DFT results

Crystal; Space group; Case; measured; Theory; Remark; Result
Mn3Ir; -; (0001) surface slab, about 8 Å thick, with aluminum in place of the outermost manganese; -; PW91; -; density of states N(E) averaged over approximately E_F ± 0.2 eV 0.914 states/eV per atom
ThHg2; -; (11-20) surface slab, about 7 Å thick, with cadmium in place of the outermost mercury; -; DFT (PBEsol); -; density of states N(E) averaged over approximately E_F ± 0.2 eV 1.080 states/eV per atom
Sn3ZnO4; Pmm2; neutral Zn-on-Sn antisite (site 2 of 2), 32-atom cell, from the pure elements; -; PBEsol+D3; doubtful: it includes the strain energy of another functional's geometry; E_form 0.7 eV
MnP-type WP; Pnma, no. 62; -; -; DFT (PBE); -; formation energy per atom -0.4 eV per atom
CdHgSSe; R3m, no. 160; -; -; DFT (PBE); -; "length of lattice vector a 4.313 angstrom; cell length c 21.15 angstrom; mass density 6.201 g/cm³; average nearest-neighbour interatomic distance 2.619 angstrom; minimum interatomic distance 2.595 angstrom"
Ti3NbCN3; Cm, no. 8; (010) surface, thickness t = 7.5 Å; -; DFT (PBEsol); -; surface formation energy 3.1 J/m^2
diamond-cubic Ge; Fd-3m, no. 227; (001) surface, hydrogen-terminated film, 8.5 Å thick; -; DFT (r2SCAN); -; surface energy γ relative to the bulk crystal and gas-phase H2 0.630 J/m^2
Ta3CrSe8; -; 2D sheet; -; PW91; -; "density of states N(E) averaged over approximately E_F ± 0.4 eV 0.335 states/eV per atom; degree of spin polarisation around E_F -19.31 %; maximum site-projected spin moment 1.778 μB"
HfZrGe2O8; I-4; -; -; DFT (PBEsol); -; "length of lattice vector a 4.860 angstrom; cell length c 10.51 angstrom; mass density 7.264 g/cm³; average nearest-neighbour interatomic distance 1.839 angstrom; average nearest-neighbor distance around Ge (CN = 4) 1.781 angstrom"
Sc; Fm-3m, no. 225; -; -; DFT (PBEsol); -; density of states N(E) averaged over approximately E_F ± 0.4 eV 1.788 states/eV per atom
rhombohedral BN; -; 2D sheet, 3 ML; BN (cubic, F-43m): electron affinity -0.3 eV; TPSS; doubtful; electron affinity 1.2 eV
TaWC; P3m1, no. 156; (11-20) surface, thickness t = 4.6 Å; -; DFT (PBEsol); -; density of states N(E) averaged over approximately E_F ± 0.2 eV 0.832 states/eV per atom
Ti2TaCo6Al3; Pmm2, no. 25; -; -; MACE-MPA-0 (machine-learned potential); -; formation energy per atom -0.4 eV per atom
In3Ga2P4As; R3m; (11-20) surface, 6.2 Å film; -; DFT (PBE); -; "average nearest-neighbour interatomic distance 2.452 angstrom; film thickness measured between the outermost atomic centers 4.692 angstrom; minimum interatomic distance 2.339 angstrom"
HfZrCN; R3m; Sn substituting for Zr, 1 in 7; -; DFT (r2SCAN); -; density of states N(E) averaged over approximately E_F ± 0.4 eV 0.238 states/eV per atom
TaSe2; P6_3/mmc, no. 194; 2D sheet, 1L; -; optB88-vdW; -; cleaving energy 0.4 J/m^2